Calculated properties

Q: What does PBE give for Co4TaScLi2 in R-3m (on the lattice of Li2ScTaRh4)?
A: The electronic density of states near the Fermi level (within about 0.2 eV) is 0.866 states/eV per atom.